DFT results

formula, system, functional, remark, result
"Si(111), with one OH on each top Si atom", "ordered monolayer of the aminosilane C14H16F17NSi (O-H* + R-SiMe2(NMe2) → O-SiMe2R* + HNMe2, R = 1H,1H,2H,2H-perfluorodecyl), 2-molecule cell, 3.13 molecules/nm²", rev-vdW-DF2, -, "number of gauche defects in the chains 0 per cell; average number of bonds between adsorbate and surface, Nb 1 per molecule; average distance from the adsorbate's Si to the surface O atoms it is bonded to 1.67 Å"
bare RuAl(110), "ordered monolayer of the carboxylic acid C12H24O2 (R-COOH → RCOO* + ½ H2, R = undecyl), 3.19 molecules per nm², 2 per cell", rev-vdW-DF2, r2SCAN+rVV10's magnetism here may be an artefact, "number of gauche defects in the chains 0 per cell; average number of bonds between adsorbate and surface, Nb 2 per molecule; average distance from the adsorbate's O to the surface Al atoms it is bonded to 1.90 Å; average distance from the adsorbate's O to the surface Ru atoms it is bonded to 2.16 Å"
bare Co(0001), "ordered monolayer of the carboxylic acid C19H38O2 (R-COOH → RCOO* + ½ H2, R = octadecyl), 3.81 molecules per nm², 1 per cell", rev-vdW-DF2, -, "number of gauche defects in the chains 0 per cell; average number of bonds between adsorbate and surface, Nb 2 per molecule; average distance from the adsorbate's O to the surface Co atoms it is bonded to 1.97 Å"
bare (111)-oriented aluminum surface, "ordered monolayer of the amine C4H11N (R-NH2 → RNH2*, R = butyl), 2-molecule cell, 4.15 molecules/nm²", rev-vdW-DF2, -, "number of gauche defects in the chains 0 per cell; average number of bonds between adsorbate and surface, Nb 1 per molecule; average distance from the adsorbate's N to the surface Al atoms it is bonded to 2.13 Å"
pristine NiAl(110), "ordered monolayer of the alkyne C14H26 (R-C≡CH → RCC* + ½ H2, R = dodecyl), 1-molecule cell, 4.33 molecules/nm²", rev-vdW-DF2, -, "number of gauche defects in the chains 0 per cell; average number of bonds between adsorbate and surface, Nb 6 per molecule; average distance from the adsorbate's C to the surface Al atoms it is bonded to 2.05 Å; average distance from the adsorbate's C to the surface Ni atoms it is bonded to 2.10 Å"
uncoated rutile-phase SnO2(110), "ordered monolayer of the phosphonic acid C12H24F3O3P (R-PO(OH)2 → RPO3H* + H*, R = 12,12,12-trifluorododecyl, H* on a surface anion), 2-molecule cell, 3.11 molecules/nm²", rev-vdW-DF2, "sensitive to the slab's thickness; a proton has passed between the heads, so the equation gives their average form", "number of gauche defects in the chains 0 per cell; average number of bonds between adsorbate and surface, Nb 1.5 per molecule; average distance from the adsorbate's O to the surface Sn atoms it is bonded to 2.10 Å"
pristine ZrN(100), "ordered monolayer of the carboxylic acid C19H38O2 (R-COOH → RCOO* + ½ H2, R = octadecyl), 1-molecule cell, 3.18 molecules/nm²", rev-vdW-DF2, -, "number of gauche defects in the chains 0 per cell; average number of bonds between adsorbate and surface, Nb 2 per molecule; average distance from the adsorbate's O to the surface Zr atoms it is bonded to 2.21 Å"
bare Ta(110), "ordered monolayer of the thiol C12H23F3S (R-SH → RS* + ½ H2, R = 12,12,12-trifluorododecyl), 4.35 molecules per nm², 1 per cell", rev-vdW-DF2, -, "number of gauche defects in the chains 0 per cell; average number of bonds between adsorbate and surface, Nb 4 per molecule; average distance from the adsorbate's S to the surface Ta atoms it is bonded to 2.59 Å"
pristine (-111) facet of monoclinic-phase ZrO2, "ordered monolayer of the thiol C11H25NS (R-SH → RS* + H*, R = 11-aminoundecyl, H* on a surface anion), 2-molecule cell, 4.51 molecules/nm²", rev-vdW-DF2, "protons moved, so the layer isn't quite the equation's product", "number of gauche defects in the chains 0 per cell; average number of bonds between adsorbate and surface, Nb 1 per molecule; average distance from the adsorbate's S to the surface Zr atoms it is bonded to 2.78 Å"
"hydroxyl-terminated α-Al2O3(0001) (bridging OH, 15.3 nm⁻²)", "ordered monolayer of the silanetriol C11H27NO3Si (O-H* + R-Si(OH)3 → O-Si(OH)2R* + H2O, R = 11-aminoundecyl), 2-molecule cell, 3.41 molecules/nm²", rev-vdW-DF2, the silanes aren't cross-linked, "number of gauche defects in the chains 1 per cell; average number of bonds between adsorbate and surface, Nb 1 per molecule; average distance from the adsorbate's Si to the surface O atoms it is bonded to 1.65 Å"
bare (100)-oriented copper surface, "ordered monolayer of the phosphonic acid C12H24F3O3P (R-PO(OH)2 → RPO3H* + ½ H2, R = 12,12,12-trifluorododecyl), 2-molecule cell, 4.51 molecules/nm²", rev-vdW-DF2, -, "number of gauche defects in the chains 0 per cell; average number of bonds between adsorbate and surface, Nb 3.5 per molecule; average distance from the adsorbate's O to the surface Cu atoms it is bonded to 2.17 Å"
uncoated rutile-phase GeO2(110), "ordered monolayer of the sulfonic acid C12H26O3S (R-SO3H → RSO3* + H*, R = dodecyl, H* on a surface anion), 2-molecule cell, 3.74 molecules/nm²", rev-vdW-DF2, sensitive to the slab's thickness, "number of gauche defects in the chains 0 per cell; average number of bonds between adsorbate and surface, Nb 1.5 per molecule; average distance from the adsorbate's O to the surface Ge atoms it is bonded to 2.03 Å"
bare (0001)-oriented titanium surface, "ordered monolayer of the amine C18H39N (R-NH2 → RNH2*, R = octadecyl), 1-molecule cell, 4.49 molecules/nm²", rev-vdW-DF2, "r2SCAN+rVV10's magnetism here may be an artefact; without spin, though the layer may be magnetic", "number of gauche defects in the chains 0 per cell; average number of bonds between adsorbate and surface, Nb 1 per molecule; N–Ti adsorption bond length (N of the molecule, Ti of the surface) 2.24 Å"
bare (110)-oriented molybdenum surface, "ordered monolayer of the phosphonic acid C11H26NO3P (R-PO(OH)2 → RPO3H* + ½ H2, R = 11-aminoundecyl), 1-molecule cell, 4.77 molecules/nm²", rev-vdW-DF2, -, "number of gauche defects in the chains 0 per cell; average number of bonds between adsorbate and surface, Nb 3 per molecule; average distance from the adsorbate's O to the surface Mo atoms it is bonded to 2.26 Å"
"bare CoSi2(111), ending in a Si-Co-Si trilayer", "ordered monolayer of the amine C18H39N (R-NH2 → RNH2*, R = octadecyl), 4.1 molecules per nm², 2 per cell", rev-vdW-DF2, not every molecule is bonded to the surface, "number of gauche defects in the chains 0 per cell; average number of bonds between adsorbate and surface, Nb 0.5 per molecule; N–Si adsorption bond length (N of the molecule, Si of the surface) 1.95 Å"
bare (111)-oriented iridium surface, "ordered monolayer of the alcohol C8H18O (R-OH → RO* + ½ H2, R = octyl), 2-molecule cell, 4.49 molecules/nm²", rev-vdW-DF2, -, "number of gauche defects in the chains 0 per cell; average number of bonds between adsorbate and surface, Nb 1 per molecule; average distance from the adsorbate's O to the surface Ir atoms it is bonded to 1.98 Å"